W$_{3}$Ge$_{2}$Si$_{4}$ [Fmm2, #42], ε$_{biax}$ = -1.6% in the (010) plane | DFT (PBEsol) | volume 13.5 Å³ per atom